| formula | space group | case | theory | remark | result | observed |
|---|---|---|---|---|---|---|
| Li4Mo3O8 | R3m, No. 160 | - | GGA-PBE | - | net magnetic moment 0.00 μB/atom | - |
| TlMnF4 | C2/c, No. 15 | double counting: following, kelvin: 600 | PBEsol+DMFT at 600 K, paramagnetic | - | paramagnet's gap by DMFT 2.4 eV; paramagnet's largest lasting local moment along one axis by DMFT 3.9 μB; largest instantaneous local moment along one axis by DMFT 3.98 μB | - |
| LiPbLuF6 | P-6, No. 174 | - | PBE0 | - | net magnetic moment 0.00 μB/atom | - |
| La6PdI10 | P-1, No. 2 | - | r2SCAN+rVV10 | - | volume 41.6 Å³/atom | - |
| NaGe2N3 | Cmc21 | - | HSE | - | theoretical band gap 4.01 eV | - |
| chlorothiodithiazyl chloride (N2S3Cl2) | P21, No. 4 | - | r2SCAN+D4 | - | volume 21.6 Å³/atom | - |
| V4O7(OH) | Pm, No. 6 | - | GGA-PBEsol | - | rise of pressure for each kelvin at fixed volume and 300 K by PBEsol 4.71 MPa/K | - |
| sodium silver nitrite (NaAg(NO2)2) | Cm, No. 8 | - | r²SCAN | - | density 3.47 g/cm³; cohesive energy 3.65 eV/atom | NaAg(NO2)2 (II, Fdd2): density = 3.26 g/cm³ (298 K) |
| Li4CoFe3O8 | P1, No. 1 | transition: Curie | r2SCAN disordered spins | - | mean-field Curie temperature from disordered spins 1287 K | - |
| Dy2CoMnO6 | P21/m, No. 11 | - | r²SCAN | 4f moments left out | largest atomic moment 2.62 μB; magnetisation 0.00 T; lead of parallel spins over the best other order -6 meV per magnetic atom | - |
| Co5Be4Si | P4/m | - | r²SCAN | - | volume 8.8 Å³/atom | - |
| Zr4Ti2Zn9Al3 | R-3m, No. 166 | - | GGA-PBE | - | formation energy -0.33 eV/atom | - |
| rubidium hexafluorozirconate (Rb2ZrF6) | P-3m1, No. 164 | - | GGA-PBE | - | density 3.72 g/cm³; energy above competing phases -14 meV/atom; cohesive energy 5.04 eV/atom | - |
| KCuIO5 | C2/c, No. 15 | - | r²SCAN | - | largest atomic moment 0.60 μB; magnetisation 0.00 T; lead of parallel spins over the best other order -42 meV per magnetic atom | - |
| CsBaGa2Sn2 | P63/mmc, No. 194 | - | r²SCAN | - | bulk modulus 29 GPa | - |
| GaAl3O6 | P2, No. 3 | - | GGA-PBE | - | formation energy -2.67 eV/atom | - |
| Na6ZrO5 | I4mm, No. 107 | - | HSE | - | theoretical least direct gap 4.08 eV; density 3.22 g/cm³; energy above competing phases 11 meV/atom | - |
| NaBaAs | P-62m, No. 189 | - | GGA-PBE | - | theoretical least direct gap 0.69 eV | - |
| V5O4F2 | P-3m1, No. 164 | - | r2SCAN+U+rVV10 | - | formation energy -2.34 eV/atom | - |
| K2PdTeO5 | P21/m, No. 11 | - | r²SCAN | - | volume 14.6 Å³/atom | - |
| rocksalt vanadium mononitride | - | - | GGA-PBE | - | shear modulus 156 GPa; Young's modulus 402 GPa | shear modulus = 142 GPa (NaCl type), Young's modulus = 380 GPa (cubic, 298 K) |
| MgMnF4 | Pnc2, No. 30 | - | r2SCAN+U+rVV10 | - | density 3.68 g/cm³; energy above competing phases 11 meV/atom | - |
| RbSr2Tl | Fm-3m | - | r²SCAN | - | formation energy -0.12 eV/atom | - |
| FeCo2P | I-4, No. 82 | - | GGA-PBE | - | density 7.78 g/cm³; energy above competing phases 65 meV/atom; cohesive energy 4.99 eV/atom; states at Fermi level 0.79 per eV per atom | - |